{"compound": "InGa2Al2N5", "space_group": "I4mm", "system": "(110) surface, 8.6 Å film", "method": "r²SCAN", "CBM depth below vacuum [eV]": 3.33}
{"compound": "Ga4Se3Te3 (010) surface", "space_group": "Cm", "system": "4.0 Å thick", "method": "PBEsol", "CBM depth below vacuum [eV]": 3.90}
{"compound": "RbSnCl3 (010) surface", "space_group": "Amm2", "system": "15.2 Å thick", "method": "HISS", "remark": "doubtful: the cells may differ in a second way, such as a distortion that only some of them made, so their differences needn't come from the stated change", "CBM depth below vacuum [eV]": 2.64}
{"compound": "LaOBr", "system": "(101) thin film, ca. 14 Å thick, outermost lanthanum exchanged for antimony", "method": "HSE06", "CBM depth below vacuum [eV]": 2.83}
{"compound": "Li2BaGeO4 (100) surface", "space_group": "I-42m", "system": "5.4 Å thick", "method": "r2SCAN+D3(BJ)-ATM", "CBM depth below vacuum [eV]": 2.27}
{"compound": "Pb2CdSn2S5 (11-20) surface", "space_group": "R-3m", "system": "4.1 Å thick", "method": "HSE03", "CBM depth below vacuum [eV]": 3.07}
{"compound": "Pd2GeO6", "system": "O-site As (next to 2 Ge and 1 Pd) in a sheet, 1-in-30 replacement", "method": "SCAN+rVV10", "remark": "doubtful", "CBM depth below vacuum [eV]": 6.40}
{"compound": "Ca2CdO3", "space_group": "Immm", "system": "(001) surface, 15.0 Å film", "method": "r²SCAN", "CBM depth below vacuum [eV]": 1.59}